Simulation summary

When an O atom (bonded to 4 In; 2.64 Å from the defect) at an O vacancy holding one H (charge +1; as H on metal; the missing O was bonded to 4 In; nearest metals In at 2.1 Å, In at 2.3 Å, In at 2.3 Å, In at 2.5 Å and In at 3.1 Å) in amorphous In-Ga-Zn-O (In:Ga:Zn = 3:1:1) is calculated with LAK on r2SCAN geometries (remark: such values missed their lab check; a learned potential made the glass), the ¹⁷O NMR quadrupolar coupling parameter C_Q is 2.55 MHz.
When an O atom (bonded to 5 In at 2.16 to 2.60 Å) in amorphous indium-gallium oxide (2:1 In:Ga) (defect-free, quenched sample 3) is calculated with r2SCAN meta-GGA (remark: such values missed their lab check; a learned potential made the glass), the ¹⁷O NMR quadrupolar coupling parameter C_Q is 1.92 MHz and the EFG tensor asymmetry is 0.36.